DFT results

compound	symmetry	case	functional	remark	conduction-band effective mass [m_0]
tetragonal NaBeBi	P4/nmm	-	MS2	-	0.32
orthorhombic Cs3NbO4	Imm2	-	HSE06	-	0.54
Ca2TeF2	P-3m1	-	LDA	-	0.53
cubic ZnGa2S4	Fd-3m	-	TASK	-	0.40
monoclinic C6H18SSi2	C2/c	at 6 GPa	HSE06+D3	-	0.67
trigonal ordered In0.25Al0.75As0.875P0.125	P3m1	-	SCAN+rVV10	-	0.32
rhombohedral Mg2Zn5S5Se2	R3m	-	SG4	-	0.16
GaAl4As5	I-4m2	-1% uniaxial strain along [110]	r2SCAN	-	0.33
trigonal Ge2PbS3	P-3m1	-	TASK	-	0.15
chalcopyrite MgSiP2	-	-	r2SCAN	-	0.35
monoclinic C4H9N7	P21/m	-	mTASK	doubtful	3.44
C6H5FN2S2	P21/c	-	r2SCAN	doubtful	2.87
tetragonal C3H9In	P42/n	at 4.5 GPa	rVV10	doubtful	0.90
monoclinic C10H22Cl4Se2Sn	C2/c	at 1 GPa	r2SCAN+rVV10	doubtful	4.24
rhombohedral LuGe3O6H3	R3m	-	PBEsol	-	0.81
rhombohedral CdIn4P4S	R3m	+2% biaxial strain in the (0001) plane	PBEsol+D3	-	0.04